N diffusion in Rh toward the stepped (211) surface (1.4 N atoms/nm², from the lowest-energy site at a depth of 2.15–4.3 Å to the lowest-energy site within 2.15 Å below the surface) was studied in RPBE + harmonic transition-state theory on rescaled rev-vdW-DF2 geometries and vibrations (remark: the same calculation in rev-vdW-DF2 missed its lab check), where its decadic logarithm of the 200 °C rate coefficient in s⁻¹ equals 1.4, its decadic logarithm of the 300 °C rate coefficient in s⁻¹ equals 3.4 and its decadic logarithm of the 400 °C rate coefficient in s⁻¹ equals 4.8.
Within r²SCAN+rVV10 + harmonic transition-state theory on rescaled rev-vdW-DF2 geometries and vibrations, nitrogen outdiffusion at the ruthenium (10-10) surface (weakest-bound N_ads of 7 per cell (10.1 atoms nm⁻²), starting 2.15–4.3 Å below the surface and ending in the first 2.15 Å below it, both at minimum-energy sites, coadsorbates staying on the surface) (remark: not checked against measurements; the saddle leads to a state with another adatom moved) is found to have a decadic logarithm of the 200 °C rate coefficient in s⁻¹ of 0.8, a decadic logarithm of the 300 °C rate coefficient in s⁻¹ of 2.9 and a decadic logarithm of the 400 °C rate coefficient in s⁻¹ of 4.4.